DFT results

Crystal & Functional & Remark & Thermochemical threshold energy at 0 K [eV] \\
\hline
dissociative (e,2e) ionization of gas-phase P(SiH$_3$) to P⁺ and neutral SiH$_3$ & ωB97M-V//ωB97X-D3(BJ) & not checked against measurements & 12.97 \\